Compound; Space group; Functional; Remark; Energy relative to the composition-weighted average of HfZr2Se3Te3 and HfZr2Se3S3 in their Cm forms [meV per atom]
monoclinic HfZr2Se3TeS2; Cm; LDA; doubtful: it includes the strain energy of another functional's geometry; 5.614